First-principles data

RPBE//rev-vdW-DF2 run on the reaction CpH* → (Cp)* + H* on Ru(10-15) finished: forward activation barrier from the adsorbed reactant = 0.61 eV, Ea,app (from the gas-phase reactant) = -1.01 eV